At the PET-OMat-S (machine-learned potential) level, SmScAs2 (space group R-3m) shows a volume per atom of 23.5 Å³/atom.
According to PBEsol, PtSiGe (space group P4/nmm) (1 + 1 superlattice) has a volume per atom of 17.0 Å³/atom.
According to r2SCAN, HfCu (space group P4/nmm) has a mass density of 12.05 g/cm³, a mean NN distance of 2.689 Å, a lattice parameter a of 3.257 Å, a c lattice constant of 6.289 Å and an average distance from Cu to its 14 nearest neighbors of 2.917 Å.
At the PBEsol level, La2FeRuGe2 (space group P-4m2) (1 + 1 superlattice) shows a speed of sound (shear waves, polycrystal) of 2.163 km/s and a Debye temperature (elastic) of 262.1 K.